Calculated properties

Q: What does PBEsol give for Pd3RuTe6 (Cm)?
A: The mean Ru-site bond distance (CN = 6) is 2.612 Å.

Task: estimate the r²SCAN+rVV10 result for RuTeCl (No. 12).
Answer: mean Ru-site bond distance (CN = 6) 2.551 Å